First-principles data

| Compound | Symmetry | Case | Method | Remark | Result |
|---|---|---|---|---|---|
| orthorhombic Ga5P3Se3 | Pmm2 | substitutional Mn on the Ga site (Mn(Ga)), Wyckoff site 2g, x = 0, y = 0.34, z = 0.01 | r2SCAN with HSE06 band edges | - | transition level above valence band (0/-1) 0.52 eV; transition level below conduction band (0/-1) 1.08 eV |
| orthorhombic GaTeCl | Pnnm | Ga-on-Te antisite (Ga(Te)) | r2SCAN+rVV10 with HSE06 band edges | further charges may be stable; From another starting structure this defect rearranged the whole cell, so a lower form exists, its energies are upper limits, and its levels may be wrong | transition level above valence band (+3/+2) 0.55 eV; transition level below conduction band (+3/+2) 2.48 eV; transition level above valence band (+2/+1) 0.83 eV; transition level below conduction band (+2/+1) 2.20 eV; transition level above valence band (+1/-1) 1.18 eV; transition level below conduction band (+1/-1) 1.85 eV |
| monoclinic hafnia | P2_1/c | H–Y complex (H(i)–Y(Hf)) | PBE0 | - | transition level above valence band (+1/0) 0.65 eV; transition level above valence band (0/-2) 4.68 eV |
| quartz (silicon dioxide) | P3_221 | vacancy–Hf complex (Vac(O)–Hf(Si)) | PBE0 | at or just beyond a band edge in HSE06 | transition level above valence band (-1/-2) 8.31 eV; transition level below conduction band (-1/-2) 0.23 eV |
| orthorhombic barium sulfate | Pnma | substitutional Sr on the Ba site (Sr(Ba)) | DD-RSH-CAM | - | transition level above valence band (0/-2) 8.36 eV; transition level below conduction band (0/-2) 2.30 eV |
| triclinic Ca5Ge3O11 | P-1 | substitutional Pm on the Ca site (Pm(Ca)), Wyckoff 2i, at 0.29 0.7 0.0 in direct coordinates | r2SCAN with HSE06 band edges | further charges may be stable; 4f levels left out | transition level above valence band (+1/-1) 4.03 eV; transition level below conduction band (+1/-1) 1.16 eV |
| monoclinic Bi6ZnO7(PO4)2 | C2 | substitutional Fe on the Zn site (Fe(Zn)) | r2SCAN with HSE06 band edges | - | transition level above valence band (+2/+1) 0.77 eV; transition level below conduction band (+2/+1) 3.29 eV; transition level above valence band (+1/0) 2.79 eV; transition level below conduction band (+1/0) 1.27 eV; transition level above valence band (0/-1) 3.54 eV; transition level below conduction band (0/-1) 0.51 eV |
| monoclinic HZO | Pc | Mg–La complex (Mg(Hf)–La(Zr)), ordered arrangement of the alloy atoms | DFT (r2SCAN) | the host may rearrange around La_Zr–Mg_Hf(-1) | transition level above valence band (-1/-3) 0.84 eV |